DFT results

CoW3N6 in No. 8 was studied in r2SCAN meta-GGA, where its cell volume per atom equals 10.6 Å³/atom. Within r2SCAN meta-GGA, LiMg2ZnInO5 in P1 is found to have a cell volume per atom of 12.2 Å³/atom. CsSc3Zr4N8 in P3m1 was studied in r2SCAN+rVV10, where its cell volume per atom equals 13.0 Å³/atom. ordered Ga0.25Al0.75GeAsO6 in No. 147 was studied in r2SCAN+rVV10, where its cell volume per atom equals 9.1 Å³/atom.